Crystal, Space group, Case, Theory, Remark, κ_lat at 300 K with the defects modeled as pure mass disorder [W/(m K)]
3C-SiC, F-43m, "vanadium-for-silicon substitution, net charge +1 per defect, number density 1 x 10^20/cm^3, scattering by free charge carriers excluded", HSE06 (partly with r²SCAN force constants) + T-matrix and Boltzmann transport, "the same calculation in r2SCAN missed its lab check on dopants that give free carriers; may not be converged in the phonon mesh; from a small supercell, whose images affect the defect strongly", 364